{"formula": "scheelite-type lutetium orthovanadate", "case": "at a temperature of 600 K", "xc": "r2SCAN", "κ_L along a [W/m·K]": 3.5, "b-direction phonon thermal conductivity k_ph [W/m·K]": 3.5, "c-axis lattice thermal conductivity [W/m·K]": 3.0}
{"formula": "rhombohedral CaIn₂SnO₆", "sg": "R3, no. 146", "case": "at a temperature of 600 K", "xc": "r2SCAN", "κ_L along a [W/m·K]": 5.0, "b-direction phonon thermal conductivity k_ph [W/m·K]": 5.0, "c-axis lattice thermal conductivity [W/m·K]": 4.6}